GGA-PBEsol predicts that an ordered alloy with magnesium at a site fraction x = 1/8 on the aluminum sublattice of AlN in P6₃mc, No. 186 (WZ structure, P3m1 Al₇MgN₈ cell, charge state q = 0, tension ∥ [0001], other σij = 0) has a true axial stress σt under 1% tensile strain of 2.24 GPa, a true axial stress σt under 2.5% tensile strain of 6.11 GPa, a true axial stress σt under 5% tensile strain of 13.2 GPa, a true axial stress σt under 7.5% tensile strain of 20.5 GPa, a true axial stress σt under 10% tensile strain of 27.4 GPa and a true axial stress σt under 12.5% tensile strain of 33.2 GPa.